DFT results

1. Sc<sub>3</sub>RuGa<sub>3</sub>Si<sub>2</sub> (scandium ruthenium gallium silicide) (No. 189): r2SCAN absorption cross section per unit volume of a small sphere in water from 400 to 700 nm 9.2 μm²/μm³, absorption cross section per unit volume of a small sphere in water from 700 to 1350 nm 4.0 μm²/μm³
2. Na<sub>2</sub>YbMoO<sub>4</sub>(PO<sub>4</sub>) (No. 73): r2SCAN volume 14.1 A^3/atom
3. Mn-Fe compound Mn<sub>3</sub>Fe (No. 123): r2SCAN shear modulus G 73.6 GPa, elastic modulus 173 GPa, Poisson's ratio (μ) 0.18, D<sub>calc</sub> 6.70 g/cm^3, inverse volume compressibility 88.8 GPa, elastic anisotropy index Aᵁ 1.1
4. Y5Ga2Bi (I4/mcm): r2SCAN number of interstitial electrons per formula unit 0.27
5. Ni-Pd-Pt compound Ni<sub>2</sub>Pd<sub>2</sub>Pt (No. 71): r2SCAN spontaneous magnetization 0.48 T, DOS spin polarization at E<sub>F</sub> -76 %
6. Fe6Pd12Cu (R-3): r2SCAN Fe magnetic moment 3.37 μ_B
7. Na<sub>3</sub>YF<sub>8</sub> (sodium yttrium fluoride) (No. 71): r2SCAN volume 13.0 A^3/atom
8. VO<sub>2</sub>(R): r2SCAN+U Bader volume averaged over V sites 6.9 Å^3, Bader volume averaged over O sites 11.4 Å^3
9. Hf-Ni-Cu compound HfNi<sub>2</sub>Cu (No. 139): r2SCAN NN Hf–Ni separation 2.63 Å, NN Ni–Cu separation 2.63 Å
10. Sr-Pt-Cu compound Sr<sub>4</sub>Pt<sub>2</sub>Cu (No. 166): r2SCAN interband part of Im ε(ω) at a photon energy of 0.5 eV 41, interband part of Im ε(ω) at a photon energy of 0.75 eV 36, interband part of Im ε(ω) at a photon energy of 1 eV 28, interband part of Im ε(ω) at a photon energy of 1.25 eV 20, interband part of Im ε(ω) at a photon energy of 1.5 eV 14, interband part of Im ε(ω) at a photon energy of 2 eV 12
11. LiSrGe<sub>2</sub> (lithium strontium germanide) (No. 62): r2SCAN reflectivity at 450 nm 37 %, reflectivity at 550 nm 33 %, reflectivity at 633 nm 36 %, reflectivity at 650 nm 36 %
12. Ba6Rh2Te (P-31m): r2SCAN ⟨q<sub>Bader</sub>⟩(Ba) 0.93 e, ⟨q<sub>Bader</sub>⟩(Rh) -2.01 e, ⟨q<sub>Bader</sub>⟩(Te) -1.57 e
13. Sc-Ni-Sn compound Sc<sub>8</sub>NiSn<sub>2</sub> (No. 12): r2SCAN formation energy from the elements -0.37 eV per atom
14. V-Ag-Al compound VAgAl<sub>2</sub> (No. 123): r2SCAN (remark: metallic, and in good metals electrons carry most of the heat) K/μ 1.86, longitudinal wave velocity 5.95 km s⁻¹, transverse speed of sound 3.33 km s⁻¹, average elastic wave velocity v<sub>m</sub> 3.70 km s⁻¹, Debye temperature 445 K, minimum lattice thermal conductivity 1.1 W m⁻¹ K⁻¹
15. Ce<sub>5</sub>AsS<sub>4</sub> (No. 139): r2SCAN NN Ce–S separation 2.88 Å, NN Ce–As separation 2.94 Å
16. CrMnP (chromium manganese phosphide) (No. 189): r2SCAN Cr magnetic moment -2.02 μ_B, Mn magnetic moment 3.62 μ_B